## PtAgCs2O4 in Amm2, no. 38
r2SCAN meta-GGA results
mean atomic volume: 24 Å3/atom

## Bi3La4Sr2N2 in I4/mmm, no. 139
r2SCAN+rVV10 results
Bader partial charge averaged over Sr sites: 1.41 e
Bader partial charge averaged over La sites: 1.53 e
Bader partial charge averaged over Bi sites: -1.79 e
Bader partial charge averaged over N sites: -1.80 e